Simulation summary

Formula & Symmetry & Functional & Strongest IR peak position [cm⁻¹] & Integrated molar absorption coefficient of the strongest IR band [km/mol] & Total IR intensity [km/mol] & max. polar LO freq. [cm⁻¹] \\
\hline
C2H3AgN4 & C2/c & r2SCAN+rVV10 and r2SCAN & 1388 & 71.2 & 508 & 3126 \\
Na$_{2}$Cd$_{3}$(P$_{2}$O$_{7}$)$_{2}$ & P$\bar{1}$ & r2SCAN meta-GGA & 1065 & 1907 & 13795 & 1243 \\